Calculated properties

β-Ga2O3 (space group C2/m), K on Ga's site, charge +1, spin 3/2, on the Ga site with 4 O at a mean 1.84 Å, about C1 symmetry, nucleus: O with 2 Ga at 1.87 to 1.94 Å and 1 K at 2.35 Å, 3.84 Å from the atom with the most spin
functional: r2SCAN on HSE06 geometries
remark: a lower, rearranged state exists; in a test radical the isotropic part was over 25% off the all-electron value
a_iso(¹⁷O): -36.3 MHz
¹⁷O dipolar hyperfine coupling T (A∥ = a_iso + 2T): -35.1 MHz

ordered Ga0.25Al0.75P (space group P-43m, no. 215), Ba_Al defect, ordered alloy, at the chemical-potential limit that minimizes the defect formation energy, μ_Ba = -2.41 eV and μ_Al = -1.19 eV referenced to the elements
functional: r2SCAN with HSE06 band edges + a polaron self-interaction correction
remark: not converged with the cell's size; not checked against measurements
defect formation energy ΔHD,q (q = 0, EF = EV): 4.03 eV
ΔHf (EF = E_VBM + Eg/2): 4.03 eV

cristobalite-like GeSe2 (space group I-42d), Pb on Ge's site
functional: DFT-HSE06
closest lead–selenium distance, charge state 0: 2.61 angstrom
magnitude of the Pb displacement from its lattice site for defect charge 0: 0.03 angstrom
closest lead–selenium distance, charge state -2: 2.81 angstrom
magnitude of the Pb displacement from its lattice site for defect charge -2: 0.59 angstrom

hydroxylated wurtzite ZnO(0001) (5.6 bridging OH/nm²), surface O atom (bonded to H and Zn, and to Si of the adsorbate; donating an H bond to O; 0.7 Å above the adsorbate-free surface's top heavy atom) beside intact adsorbed SiH4, adsorbate coverage of 0.92 per nm²
functional: r2SCAN ΔSCF on r2SCAN+rVV10 geometries
remark: its lab check passed, but had no case like this; the slab has an unscreened polarization field; the slab's own field lowers the top's lines by roughly 0.2 eV against the substrate's; at best metastable, as a reacted form is lower; a bond of the surface opens
O 1s binding energy (referenced to the vacuum level of the adsorbate-free surface, calibrated to one measured line): 535.09 eV
O 1s binding energy shift relative to the substrate peak: 1.81 eV
initial-state contribution to the substrate-referenced oxygen 1s binding-energy shift: 0.66 eV

SnF4(001), reaction Sn(CH3COO)3* + F* + CH3COOH(g) → Sn(CH3COO)4* + HF(g) at a top Sn atom (originally bonded to 6 F), 1.65 nm² cell
functional: rev-vdW-DF2//r2SCAN+rVV10
remark: not checked against measurements
reaction energy of the ligand's uptake: -0.12 eV

monoclinic HfO₂, substitutional Tc impurity at the Hf site, charge -1, spin 1, about C1 symmetry, nucleus: Hf with 7 O at 2.04 to 2.24 Å, 3.33 Å from the atom with the most spin
functional: DD-PBE0 on HSE06 geometries
net unpaired spin inside the atomic Voronoi polyhedron: 0.004 electrons

amorphous In-Ga oxide (In:Ga = 1:1), O atom (bonded to 1 In and 2 Ga; to 2 In and 2 Ga without the defect; 3.15 Å from the defect) at interstitial H (charge +1; as a hydroxyl; nearest metals Ga at 2.3 Å, Ga at 2.5 Å, In at 2.7 Å, In at 2.8 Å and Ga at 3.3 Å)
functional: LAK on r2SCAN geometries
remark: such values missed their lab check; a learned potential made the glass; includes a lasting rearrangement of the glass
¹⁷O NMR quadrupolar coupling parameter C_Q: -4.82 MHz

T-phase (P42/nmc) Hf0.5Zr0.5O2 (100) film with 8 layers of metal ions and vacuum on both sides, indexed using lattice parameters 3.6, 3.6 and 5.2 Å, Hf planes alternating with Zr planes, 3 O-to-NH exchange(s) per 37 Å² on each of the two surfaces
functional: HSE06 on r2SCAN+rVV10 geometries
remark: not checked against measurements; the bare film is only metastable; it may have no barrier to the lower form; only metastable
ΔE per O → NH substitution vs. the bare slab (NH3 in, H2O out, negative if favorable): 0.818 eV

transition state of the gas-phase ligand exchange NiH(tmeda)Cl + AlH3 → NiH2(tmeda) + AlH2Cl, singlet path, step 2 of 2; tmeda: tetramethylethylenediamine
functional: ωB97X-D3(BJ)
Ni-Cl bond length (bond that breaks during the reaction): 2.44 angstrom
Ni-Cl Mayer bond order (bond broken by the reaction): 0.30
Al-H bond length (bond that breaks during the reaction): 1.73 angstrom
Al-H Mayer bond order (bond broken by the reaction): 0.42
distance between the Ni and H atoms that become bonded in the reaction: 1.52 angstrom
Ni-H MBO (bond formed on reaction): 0.51

amorphous In-Ga-Zn oxide (In:Ga:Zn = 1:4:1), In atom (bonded to 5 O at 2.04 to 2.22 Å), defect-free, quenched sample 3
functional: r2SCAN with semicore states
remark: such values missed their lab check, which had only other elements; a learned potential made the glass
quadrupole coupling constant C_Q of ¹¹⁵In: 146 MHz

adsorbed Au monomer on Ni(111) stretched biaxially by 1.5%
functional: RPBE
remark: the same calculation in r2SCAN+rVV10 missed its lab check on metal adatoms
Eb of the adatom relative to the free atom (negative = bound): -2.576 eV

quartz (SiO2) (space group P3221, no. 154), (P_Si–Ga_Si) defect complex, charge +1, spin 1/2, about C1 symmetry, nucleus: O with 2 Si at 1.59 to 1.64 Å, 2.59 Å from the atom with the most spin
functional: PBEsol on HSE06 geometries
remark: HSE06, which gave the structure, may spread the hole too far
a_iso(¹⁷O): -0.52 MHz
¹⁷O dipolar hyperfine coupling T (A∥ = a_iso + 2T): -8.06 MHz
¹⁷O CQ: -4.83 MHz
net unpaired spin inside the atomic Voronoi polyhedron: 0.048 electrons